DFT results

According to DFT-r2SCAN, orthorhombic Au2BaCd5 [Immm] has a density of 9.21 g/cm³, an energy above competing phases of 23 meV/atom, a cohesive energy of 2.16 eV/atom and a states at Fermi level of 0.42 per eV per atom.
At the DFT-PBEsol level, tetragonal Au4Ta [I4/mmm] shows a density of 18.92 g/cm³, an energy above competing phases of -4 meV/atom and a states at Fermi level of 0.43 per eV per atom.
At the DFT-r2SCAN level, Ti3Os [Immm] shows a density of 8.79 g/cm³, an energy above competing phases of 3 meV/atom, a cohesive energy of 5.98 eV/atom and a states at Fermi level of 1.02 per eV per atom.
According to r2SCAN+rVV10, AuInTe2 [I-42m] has a density of 7.06 g/cm³, an energy above competing phases of 8 meV/atom and a cohesive energy of 3.14 eV/atom.
According to r2SCAN+U+rVV10, Li2SnV3O8 [Cc] has a density of 4.79 g/cm³ and an energy above competing phases of 7 meV/atom.
At the r2SCAN+U level, monoclinic Cu2NiO5Si [C2/c] shows a density of 5.15 g/cm³ and an energy above competing phases of 208 meV/atom.
At the DFT-r2SCAN level, orthorhombic MnPt5 [Cmmm] shows a density of 18.89 g/cm³, an energy above competing phases of -4 meV/atom, a cohesive energy of 5.63 eV/atom and a states at Fermi level of 0.77 per eV per atom.
According to DFT-r2SCAN, rhombohedral As2Au3Cs3 [R-3m] has a density of 6.99 g/cm³, an energy above competing phases of -57 meV/atom and a cohesive energy of 2.87 eV/atom.
According to DFT-r2SCAN, rhombohedral cobalt titanium trioxide [R-3] has a density of 5.04 g/cm³, an energy above competing phases of 8 meV/atom and a cohesive energy of 6.05 eV/atom. Measurements on it find a density of 4.987 g/cm³.
At the DFT-r2SCAN level, orthorhombic C2FeLa [Amm2] shows a density of 6.37 g/cm³, an energy above competing phases of 29 meV/atom, a cohesive energy of 6.17 eV/atom and a states at Fermi level of 0.02 per eV per atom.
According to DFT-r2SCAN, monoclinic trisodium antimonate [P2/c] has a density of 4.36 g/cm³, an energy above competing phases of -95 meV/atom and a cohesive energy of 3.97 eV/atom.
At the DFT-r2SCAN level, zinc telluride shows a density of 5.61 g/cm³, an energy above competing phases of -402 meV/atom and a cohesive energy of 2.44 eV/atom. Experiment gives it a density of 5.64 g/cm³ (300 K) and a cohesive energy of 109 kcal/mol.